Relaxed structures from a DFT study of these cases:
- perovskite CaTiO3 with 6 Sr for Ca and 6 Zr for Ti in 8 formula units; one quasi-random cell, stress-free
- perovskite SrZrO3; stress-free

They can include metastable forms, forms that only their symmetry keeps from distorting, and reference structures, such as a clean host or a free molecule. Many lattices were held, and may come from another functional. Learned potentials proposed many of the starting structures, and made any amorphous part.

A crystal, started in the perovskite structure (2 Ca, 24 O, 6 Sr, 2 Ti and 6 Zr atoms), loosely relaxed in PBEsol with the lattice free:
40
Lattice="8.0282 0.0081 0.0072 0.0081 8.0859 0.0372 0.0072 0.0372 8.0228" pbc="T T T"
O 5.74 1.785 0.059
O 6.389 6.354 0.066
Ca 7.904 0.154 0.161
Ca 7.972 4.307 0.2
O 7.965 2.112 1.599
O 2.086 4.097 1.55
O 5.952 4.02 1.741
O 4.1 6.225 1.736
Ti 6.048 2.198 1.944
Zr 2.005 2.074 1.962
Zr 2.015 6.123 1.983
Ti 6.074 6.243 2.018
O 7.962 5.885 2.223
O 6.199 8.068 2.214
O 4.096 2.01 2.277
O 1.873 0.049 2.372
Sr 4.088 4.042 3.831
O 6.329 2.264 3.928
O 5.76 5.875 3.935
Sr 4.095 8.074 3.866
Sr 8.007 0.232 4.002
O 1.681 2.437 3.989
O 2.284 5.713 3.999
Sr 7.999 4.253 4.09
O 2.405 0.064 5.634
O 8.025 6.406 5.567
O 5.631 0.055 5.782
O 4.034 2.544 5.798
Zr 1.992 2.095 6.025
Zr 6.052 2.088 6.019
Zr 1.993 6.141 6.033
Zr 6.048 6.129 6.032
O 8.031 1.528 6.271
O 6.468 4.097 6.333
O 1.564 4.109 6.448
O 4.024 5.819 6.407
Sr 4.074 8.042 7.933
O 2.385 1.731 8.011
Sr 4.07 3.96 8.007
O 1.599 6.615 8.025

A crystal, started in the perovskite structure (2 Ca, 24 O, 6 Sr, 2 Ti and 6 Zr atoms), loosely relaxed in PBEsol with the lattice free:
40
Lattice="8.0398 0.0042 -0.041 0.0042 8.0697 0.0017 -0.041 0.0017 8.0324" pbc="T T T"
O 6.314 1.687 -0.023
Sr 3.891 4.079 0.049
O 6.324 6.328 -0.031
Ca 7.871 4.122 0.118
O 1.606 0.023 1.476
O 4.047 1.833 1.643
O 5.885 3.969 1.587
O 4.053 6.232 1.637
Ti 6.012 2.154 1.848
Zr 1.95 2.035 1.873
Zr 1.969 6.091 1.882
Ti 6.05 6.203 1.894
O 7.926 5.819 2.132
O 7.923 2.237 2.16
O 2.204 4.059 2.235
O 6.12 8.009 2.167
Sr 4.134 0.055 3.746
Sr 0.045 0.048 3.771
O 5.778 5.779 3.847
O 2.212 1.638 3.901
O 5.766 2.26 3.85
Sr 7.83 4.058 3.866
O 2.211 6.519 3.896
Sr 3.926 4.054 3.984
O 1.738 4.069 5.414
O 7.998 1.58 5.676
O 7.996 6.542 5.668
O 5.566 0.014 5.757
Zr 6.013 2.043 5.933
Zr 1.957 2.056 5.943
Zr 1.96 6.084 5.929
Zr 6.011 6.061 5.914
O 3.992 2.418 6.209
O 6.505 4.048 6.192
O 3.991 5.699 6.194
O 2.216 0.033 6.456
Ca 0.024 0.018 7.709
Sr 4.199 0.026 7.932
O 1.584 2.546 7.931
O 1.594 5.618 7.927

A crystal, started in the perovskite structure (2 Ca, 24 O, 6 Sr, 2 Ti and 6 Zr atoms), relaxed in PBEsol with the lattice free:
40
Lattice="8.0323 -0.0108 0.0043 -0.0108 8.1087 -0.0164 0.0043 -0.0164 8.0129" pbc="T T T"
Sr 4.046 0.181 0.024
Ca 7.955 0.357 0.041
O 2.449 2.307 0.01
O 6.313 5.736 0.047
O 5.743 2.126 0.069
Ca 7.936 4.051 0.153
O 1.788 8.095 1.539
O 7.985 2.184 1.629
O 4.087 6.139 1.701
O 6.203 8.021 1.745
Zr 1.98 6.088 1.928
Ti 6.074 6.205 1.92
Zr 2.025 2.033 1.999
Ti 6.014 2.156 1.988
O 5.939 3.963 2.142
O 4.109 1.834 2.287
O 7.956 5.888 2.264
O 2.09 4.038 2.383
O 6.379 1.82 3.927
Sr 0.003 3.943 3.923
Sr 4.089 4.245 3.862
O 5.774 6.25 3.905
Sr 4.112 8.092 3.905
O 1.648 1.656 4.002
O 2.273 6.459 3.966
Sr 7.996 7.929 3.963
O 2.37 4.033 5.618
O 0.003 5.756 5.568
O 4.046 1.549 5.793
O 5.66 4.033 5.811
Zr 2.027 2.045 6.007
Zr 6.045 2.029 5.977
Zr 1.982 6.09 6.022
Zr 6.07 6.077 6.014
O 6.469 -0.016 6.236
O 4.032 6.386 6.327
O 1.606 -0.016 6.429
O 0.011 2.442 6.437
Sr 4.089 4.187 7.964
O 1.738 5.477 7.987

A crystal, started in the perovskite structure (2 Ca, 24 O, 6 Sr, 2 Ti and 6 Zr atoms), relaxed in r2SCAN+rVV10 with the lattice free:
40
Lattice="8.051 -0.0096 0.0039 -0.0096 8.1194 -0.0121 0.0039 -0.0121 8.0344" pbc="T T T"
Sr 4.054 0.171 0.028
Ca 7.965 0.317 0.049
O 2.443 2.318 0.009
O 5.764 2.117 0.07
Ca 7.952 4.065 0.145
O 6.336 5.783 0.052
O 1.797 8.106 1.55
O 8 2.183 1.636
O 4.101 6.157 1.714
O 6.217 8.035 1.776
Zr 1.988 6.093 1.942
Ti 6.089 6.211 1.934
Zr 2.026 2.036 2
Ti 6.033 2.157 1.989
O 5.956 3.973 2.124
O 4.12 1.85 2.286
O 7.975 5.902 2.266
O 2.101 4.044 2.386
O 6.382 1.848 3.935
Sr 0.004 3.951 3.942
Sr 4.108 4.212 3.879
O 5.796 6.244 3.917
Sr 4.124 8.104 3.916
O 1.66 1.666 4.011
O 2.265 6.476 3.98
Sr 8.015 7.95 3.973
O 2.375 4.043 5.635
O 0.002 5.759 5.609
O 4.055 1.569 5.803
O 5.672 4.044 5.851
Zr 2.027 2.047 6.027
Zr 6.06 2.035 5.998
Zr 1.99 6.097 6.039
Zr 6.082 6.088 6.031
O 6.483 -0.01 6.235
O 4.042 6.405 6.34
O 1.608 -0.012 6.448
O 0.01 2.46 6.435
Sr 4.1 4.189 8.001
O 1.745 5.501 8.014

A crystal, started in the perovskite structure (2 Ca, 24 O, 6 Sr, 2 Ti and 6 Zr atoms), relaxed in LDA with the lattice free:
40
Lattice="7.9632 -0.0098 0.0037 -0.0097 8.0294 -0.0162 0.0037 -0.0162 7.9427" pbc="T T T"
Sr 4.011 0.182 0.028
Ca 7.876 0.356 0.047
O 2.453 2.291 0.012
O 6.267 5.684 0.046
O 5.688 2.104 0.069
Ca 7.856 4.012 0.175
O 1.767 8.018 1.502
O 7.915 2.161 1.608
O 4.054 6.077 1.676
O 6.144 7.958 1.734
Zr 1.963 6.028 1.907
Ti 6.02 6.138 1.907
Zr 2.009 2.011 1.981
Ti 5.966 2.125 1.972
O 5.9 3.938 2.113
O 7.886 5.833 2.249
O 4.077 1.828 2.282
O 2.061 4 2.377
Sr 4.059 4.199 3.815
O 6.336 1.805 3.89
Sr 0.005 3.894 3.885
O 5.717 6.187 3.864
O 2.261 6.41 3.927
Sr 7.926 7.843 3.93
Sr 4.081 8.014 3.87
O 1.625 1.628 3.969
O 0.003 5.699 5.491
O 2.36 3.995 5.553
O 4.012 1.519 5.744
O 5.592 3.997 5.758
Zr 5.995 2.011 5.927
Zr 2.006 2.022 5.96
Zr 1.964 6.027 5.968
Zr 6.019 6.018 5.961
O 6.432 -0.012 6.178
O 3.997 6.34 6.278
O 1.575 -0.015 6.387
O 0.011 2.437 6.401
Sr 4.06 4.149 7.89
O 1.718 5.397 7.914
